When Nb₂CAs MAX phase is calculated with DFT-r2SCAN, the nearest neighbours (Nb–C) is 2.23 Å and the nearest neighbours (Nb–As) is 2.67 Å.

When C₁₆H₆Cu₂N₁₆ in No. 14 is calculated with r²SCAN+rVV10, the nearest neighbours (C–H) is 1.08 Å, the nearest neighbours (C–N) is 1.17 Å and the nearest neighbours (Cu–N) is 1.95 Å.

When SrMg2Sb2 in P-3m1 is calculated with r²SCAN+rVV10, the nearest neighbours (Mg–Sb) is 2.86 Å and the nearest neighbours (Sr–Sb) is 3.38 Å.

When CoNbO₄ in No. 12 is calculated with r²SCAN+U, the nearest neighbours (Nb–O) is 1.78 Å and the nearest neighbours (Co–O) is 1.86 Å.

When Bi₄Ta₂O₁₁ in No. 2 is calculated with DFT-r2SCAN, the nearest neighbours (Ta–O) is 1.91 Å and the nearest neighbours (Bi–O) is 2.08 Å.

When stannite Cu2CdSiTe4 in I-42m is calculated with r²SCAN+rVV10, the nearest neighbours (Si–Te) is 2.55 Å, the nearest neighbours (Cu–Te) is 2.56 Å and the nearest neighbours (Cd–Te) is 2.83 Å.

When CuNi₂(PO₄)₂ in No. 14 is calculated with r²SCAN+U, the nearest neighbours (P–O) is 1.52 Å, the nearest neighbours (Cu–O) is 1.94 Å and the nearest neighbours (Ni–O) is 2.02 Å.

When TlBeSbCl₆ in No. 143 is calculated with r²SCAN+rVV10, the nearest neighbours (Be–Cl) is 1.94 Å, the nearest neighbours (Sb–Cl) is 2.39 Å and the nearest neighbours (Tl–Cl) is 3.22 Å.

When BiSb₇Te₁₂ in No. 12 is calculated with r²SCAN+rVV10, the nearest neighbours (Sb–Te) is 2.98 Å and the nearest neighbours (Bi–Te) is 3.07 Å.

We ran DFT-r2SCAN on CuCrS₂ in No. 160 and found that its nearest neighbours (Cu–S) is 2.19 Å and its nearest neighbours (Cr–S) is 2.38 Å.

We ran r²SCAN+rVV10 on ZnInSbF6 in P3 and found that its nearest neighbours (Zn–F) is 1.98 Å, its nearest neighbours (Sb–F) is 2.03 Å and its nearest neighbours (In–F) is 2.44 Å.

When SrZnSi in No. 194 is calculated with DFT-r2SCAN, the nearest neighbours (Zn–Si) is 2.47 Å and the nearest neighbours (Sr–Zn) is 3.35 Å.

We ran DFT-r2SCAN on Sr₂P₆O₁₇ in No. 4 and found that its nearest neighbours (P–O) is 1.46 Å and its nearest neighbours (Sr–O) is 2.47 Å.

We ran r²SCAN+U on pauflerite (VO(SO₄)) and found that its nearest neighbours (S–O) is 1.47 Å and its nearest neighbours (V–O) is 1.61 Å.

When BaPt₂S₃ in No. 92 is calculated with DFT-r2SCAN, the nearest neighbours (Pt–S) is 2.30 Å and the nearest neighbours (Ba–S) is 3.19 Å.

We ran DFT-r2SCAN on KV₄O₈ in No. 87 and found that its nearest neighbours (V–O) is 1.82 Å and its nearest neighbours (K–O) is 2.89 Å.

We ran r²SCAN+U on LiMnFeF₆ in No. 150 and found that its nearest neighbours (Fe–F) is 1.94 Å, its nearest neighbours (Li–F) is 1.97 Å and its nearest neighbours (Mn–F) is 2.07 Å.

We ran r²SCAN+rVV10 on Sn₃Se₄ in No. 166 and found that its nearest neighbours (Sn–Se) is 2.75 Å.

We ran DFT-r2SCAN on MnNiAs in No. 189 and found that its nearest neighbours (Ni–As) is 2.36 Å and its nearest neighbours (Mn–As) is 2.55 Å.

When Sr₄Ga(CN₂)N₃ in No. 14 is calculated with DFT-r2SCAN, the nearest neighbours (C–N) is 1.23 Å, the nearest neighbours (Ga–N) is 1.88 Å and the nearest neighbours (Sr–N) is 2.47 Å.

When V9S8 in P1 is calculated with DFT-r2SCAN, the nearest neighbours (V–S) is 2.37 Å.

When Ti₅NbC₅ in No. 12 is calculated with DFT-r2SCAN, the nearest neighbours (Ti–C) is 2.04 Å and the nearest neighbours (Nb–C) is 2.18 Å.

When wurtz-stannite Ag₂CdGeS₄ is calculated with DFT-r2SCAN, the nearest neighbours (Ge–S) is 2.22 Å, the nearest neighbours (Ag–S) is 2.52 Å and the nearest neighbours (Cd–S) is 2.52 Å.

When SrLa₃Cr₄O₁₂ in No. 8 is calculated with DFT-r2SCAN, the nearest neighbours (Cr–O) is 1.93 Å, the nearest neighbours (La–O) is 2.43 Å and the nearest neighbours (Sr–O) is 2.50 Å.